First-principles data

r2SCAN gives Ga2Rh4Mg5 in P-1 (remark: metallic, and in good metals electrons carry most of the heat) a bulk modulus divided by modulus of rigidity of 2.46, a vl of 5.13 km/s, a transverse acoustic velocity of 2.64 km/s, a Debye-averaged speed of sound of 2.95 km/s, a ΘD of 348 K and a minimum phonon thermal conductivity of 0.91 W/m·K.
r2SCAN gives SnScAgS4 in Imma a bulk modulus divided by modulus of rigidity of 2.92, a vl of 4.94 km/s, a transverse acoustic velocity of 2.39 km/s, a Debye-averaged speed of sound of 2.69 km/s, a ΘD of 285 K and a minimum phonon thermal conductivity of 0.68 W/m·K.
r²SCAN+U predicts that Mn5Fe(PO4)6 in P1 has a bulk modulus divided by modulus of rigidity of 3.10, a vl of 7.63 km/s, a transverse acoustic velocity of 3.62 km/s, a Debye-averaged speed of sound of 4.07 km/s, a ΘD of 530 K and a minimum phonon thermal conductivity of 1.6 W/m·K.
r2SCAN predicts that Al3Rh2RuSc3 in P-62m (remark: metallic, and in good metals electrons carry most of the heat) has a bulk modulus divided by modulus of rigidity of 4.36, a vl of 5.35 km/s, a transverse acoustic velocity of 2.24 km/s, a Debye-averaged speed of sound of 2.54 km/s, a ΘD of 295 K and a minimum phonon thermal conductivity of 0.84 W/m·K.
r²SCAN+rVV10 gives CoLaSi in P4/nmm (remark: metallic, and in good metals electrons carry most of the heat) a bulk modulus divided by modulus of rigidity of 1.61, a vl of 4.07 km/s, a transverse acoustic velocity of 2.37 km/s, a Debye-averaged speed of sound of 2.63 km/s, a ΘD of 290 K and a minimum phonon thermal conductivity of 0.67 W/m·K.
r2SCAN gives Ti3NiZn2 in P4mm (remark: metallic, and in good metals electrons carry most of the heat) a bulk modulus divided by modulus of rigidity of 2.08, a vl of 5.91 km/s, a transverse acoustic velocity of 3.20 km/s, a Debye-averaged speed of sound of 3.57 km/s, a ΘD of 435 K and a minimum phonon thermal conductivity of 1.1 W/m·K.
r²SCAN+rVV10 predicts that Am2OCl8 in Immm has a bulk modulus divided by modulus of rigidity of 2.55, a vl of 2.30 km/s, a transverse acoustic velocity of 1.17 km/s, a Debye-averaged speed of sound of 1.31 km/s, a ΘD of 125 K and a minimum phonon thermal conductivity of 0.27 W/m·K.
r2SCAN predicts that CaO2 in Pna2_1 has a bulk modulus divided by modulus of rigidity of 1.99, a vl of 7.24 km/s, a transverse acoustic velocity of 3.97 km/s, a Debye-averaged speed of sound of 4.43 km/s, a ΘD of 570 K and a minimum phonon thermal conductivity of 1.6 W/m·K.